DFT results

a neutral Na atom interacting with a neutral Ca atom in vacuum (lowest electronic state found, spin-unrestricted) was studied in scalar-relativistic r2SCAN, where its net number of unpaired spins (0.4 Å apart) equals 1, its net number of unpaired spins (0.5 Å apart) equals 3, its net number of unpaired spins (0.6 Å apart) equals 3, its net number of unpaired spins (0.7 Å apart) equals 3, its net number of unpaired spins (0.8 Å apart) equals 1 and its net number of unpaired spins (0.9 Å apart) equals 1.